Computed values

When an indium-for-titanium substitution (In_Ti) in epsilon-Ti₂N (#136) (1/16 substitution) is calculated with vdW-DF3-opt1, the DOS within ~0.4 eV of EF is 0.562 states/eV per atom.

When a neutral vacancy on the nickel sublattice (V_Ni) (site 1 of 4) in intermetallic Fe₄PdNi₇ (#2) (simulation box of 24 atoms) is calculated with r²SCAN, the DOS within ~0.4 eV of EF is 0.774 states/eV per atom, the spin polarization near the Fermi level is -62.93 %, the total spin moment ms of the cell is 33.95 μB and the highest spin magnetic moment among all atomic sites is 3.150 μB.

We ran r²SCAN on Al substituting for Ni in PtPdNi2Si2 (P4mm) (1 in 8) and found that its DOS within ~0.4 eV of EF is 0.343 states/eV per atom.

We ran optB88-vdW on an arsenic-for-tellurium substitution (As_Te) (site 3 of 3) in a sheet of HfZr₂Se₃Te₃ (1/9 substitution) and found that its DOS within ~0.4 eV of EF is 0.176 states/eV per atom.